DFT results

When ordered Si0.5Ge0.5S2 (space group I-4) (superlattice with 1/1 periodicity) is calculated with PET-OMat-S (machine-learned potential), the energy of formation is -0.49 eV/atom.
We ran r2SCAN+D3(BJ) on Sr2AgMg (space group P21/m) and found that its energy of formation is -0.12 eV/atom.
When Au2InSn (space group P-6m2) (superlattice with 1/1 periodicity) is calculated with DFT (PBEsol), the transverse speed of sound in a polycrystal is 1.382 km/s and the elastic Debye temperature is 165.8 K.
We ran r2SCAN+SOC on Y2RuZnC (space group P4/mmm) and found that its density of states within about 0.4 eV of the Fermi level is 0.335 states/eV per atom.
When Sr4Pt2AuZn (space group P-6m2) is calculated with BLYP (remark: doubtful: it includes the strain energy of another functional's geometry), the energy of formation is -0.75 eV/atom.
When Hf2ZrTaW4Si4 (space group Amm2) (superlattice with 1/1 periodicity) is calculated with r2SCAN+SOC (remark: doubtful: it includes the strain energy of another functional's geometry), the energy of formation is -0.41 eV/atom.
When Ag2AlGaO4 (space group R-3m) (1 + 1 superlattice) is calculated with optB86b-vdW, the theoretical band gap is 1.11 eV.
When Hf2Fe2Ir2AlGa (space group P-4m2) (superlattice with 1/1 periodicity) is calculated with DFT (r2SCAN), the energy of formation is -0.67 eV/atom.